Simulation summary

| crystal | case | method | remark | core-level Zr 3d5/2 binding energy (from the vacuum level of the adsorbate-free surface, calibrated to one measured line) [eV] |
|---|---|---|---|---|
| (-111)-oriented monoclinic ZrO2 after surface hydroxylation (4.5 × 10¹⁴ OH/cm² in bridging sites) | surface Zr atom (bonded to 6 O, and to N of the adsorbate; 1.2 Å below the adsorbate-free surface's top heavy atom) beside the adsorbed product of the step O-Hf(C5H5)(NMe2)2* + H2O → O-Hf(C5H5)(NMe2)(OH)* + HNMe2 (earlier: HfCp(NMe2)3 binds at O-H and loses NMe2 as HNMe2), adsorbate coverage of 0.75 per nm² | r2SCAN ΔSCF on r2SCAN+rVV10 geometries | its lab check passed, but had no case like this; its calibration, in a metal, may not carry over; the product may have lower forms; less sure for a transition metal in a compound | 186.28 |